At the r2SCAN+rVV10//rev-vdW-DF2 level, the reaction HCOOH* → COOH* + H* on Ru(10-15) precovered with 2.2 tmm per nm² (1.35 nm² cell, tmm: trimethylenemethane) (remark: the same calculation in rev-vdW-DF2 missed its lab check on clean surfaces' barriers; the layer rearranges into a lower form than its reference; an adsorbed state may be short-lived; the layer has a lower arrangement that the search missed; the barrier may be too high, as the path starts above the reactants' lowest state; counts from the reactant's rearranged layer; the top may be too high, as its layer is in a higher form than the reactant's; the search may have missed a lower arrangement of the layer) shows an E_TS − E_IS, with the adsorbed reactant as initial state of 0.60 eV.